Simulation summary

crystal & functional & remark & result \\
\hline
Si diffusion along the Σ13 (510)[001] symmetric tilt grain boundary in fcc Al & r²SCAN & this method missed its lab check & substitutional Si energy relative to the most stable Si site there 0.00 eV; excess energy of the Si_Al–V_Al defect complex over the most favorable Si state there 0.22 eV; relative energy of the Si interstitial or interstitialcy, referenced to the most stable Si state there 0.14 eV \\
grain-boundary diffusion of Si along the (11-23)[1-100] symmetric tilt boundary of hcp Ru & RPBE & the same calculation in r2SCAN missed its lab check & substitutional Si energy relative to the most stable Si site there 0.00 eV; excess energy of the Si_Ru–V_Ru defect complex over the most favorable Si state there 1.21 eV; relative energy of the Si interstitial or interstitialcy, referenced to the most stable Si state there 0.61 eV \\